DFT results

| Formula | Symmetry | Method | Heat of formation [eV/atom] |
|---|---|---|---|
| MoGaOI4 | C2 | rVV10 | -0.96 |